First-principles data

ordered Cd₀.₂Zn₀.₈Se₀.₄Te₀.₆ in R3m, rhombohedral, +2% uniaxial deformation along [1-100] by PBEsol => lowest optical phonon at the zone centre (negative if imaginary) 24.87 cm⁻¹
InAuAs2 in P2/m by PBEsol => density of states within about 0.2 eV of the Fermi level 0.378 states/eV per atom, Drude plasma energy (mean over directions) 5.857 eV, resistivity times mean free path, ρλ (mean over directions) 13.42 10⁻¹⁶ Ω m²
MgNaRbO₂ in C2/c, monoclinic, (001) in-plane biaxial strain of +3%, no out-of-plane cell relaxation by MACE-MPA-0 (machine-learned potential) => energy relative to the unstrained cell 9.309 meV/atom, mean in-plane stress, positive in tension 2.702 GPa
Pb4CdSe2Te3 in R3m by LDA => hole mass (harmonic mean over directions) 0.172 m_e
Zn₂Ni₂NbTi in P-3m1, trigonal, P = 20 GPa by PET-OMAD-S (machine-learned potential) => volume 11.9 Å³/atom
Pd₃AuW₂ in Pmm2, orthorhombic by HISS => density of states within about 0.2 eV of the Fermi level 0.383 states/eV per atom
stannite-type InMn₂CuSe₄ in I-42m, tetragonal by PBEsol => volume 23.5 Å³/atom
Ag₃ScAs₂O₈ in C2/m, monoclinic by r2SCAN => calculated smallest direct gap 1.626 eV
ordered Ga₀.₆Al₀.₄As₀.₂Sb₀.₈ in Imm2, orthorhombic by optB88-vdW (remark: doubtful: the gap is so narrow that the bands may be inverted) => electron effective mass 0.03 m_e
BeHF in I2₁2₁2₁, orthorhombic, (100) in-plane biaxial strain of -3% by PBEsol => static dielectric constant 3.7
Cu₃ScMg₂ in P4/mmm, tetragonal, with the lattice vectors of Mg₂ScPd₃ by r2SCAN => lowest optical phonon at the zone centre (negative if imaginary) 86.88 cm⁻¹
Li3GdAs2 in P-3m1 by PBEsol+U => calculated band gap 0.00 eV
Ta₄C₃Si in Pmm2, orthorhombic, with the lattice vectors of Mo₄C₃Si by r2SCAN => mean distance to the nearest neighbour 2.217 Å, mean distance from the Ta site to its 6 nearest neighbours 2.283 Å
MoSi₃C₄ in P3m1, trigonal by HSE06 => calculated band gap 0.00 eV
InGaTe3 in Cmc21, +4.5% uniaxial strain along [100], other dimensions held by PET-MAD-S 1.6+D3(BJ) (machine-learned potential) (remark: without LO-TO splitting) => highest zone-center phonon 225 cm-1
ordered Ba₀.₅Sr₁.₅MgSbAs in Cm, monoclinic by HISS => longitudinal speed of sound in a polycrystal 4.047 km/s, transverse speed of sound in a polycrystal 2.361 km/s, elastic Debye temperature 244.3 K
Fe₃Co₂ in C2/m, monoclinic, (001) in-plane biaxial strain of -1.2% by PBEsol => lowest optical phonon at the zone centre (negative if imaginary) 155.4 cm⁻¹
HfNbVN3 in Cm by PET-OMAD-S (machine-learned potential) => formation energy -1.40 eV/atom
SrPdF6 in Fm-3m by LDA => Poisson's ratio (Hill average) 0.351
Rb2ZrF6 in Fm-3m by PBEsol (remark: doubtful: two programs disagree under PBEsol) => electron effective mass 7.06 m_e
ordered MgGeP₁.₅Sb₀.₅ in C2, monoclinic by MS1 => calculated band gap 1.45 eV
Ge₂TeSe₆ in C2/m, monoclinic by r2SCAN+rVV10 (remark: without LO-TO splitting) => highest zone-center phonon 275 cm-1
BiZnTa in I4/mmm, tetragonal by r2SCAN => volume 20.8 Å³/atom
ZnAgHf₄N₂ in P-6m2, hexagonal by r2SCAN+SOC => density of states within about 0.2 eV of the Fermi level 0.404 states/eV per atom